DFT results

r2SCAN+rVV10 shifted to the HSE06 gap predicts that Tl2HfI4Br2 (C2/m, #12) has a long-wavelength index of refraction of 2.29, an ε_inf of 5.27, a refractive index at 589 nm of 2.45, a long-wavelength refractive-index anisotropy of 0.078, a birefringence value (Δn) at λ = 589 nm of 0.109 and a V_d of 10.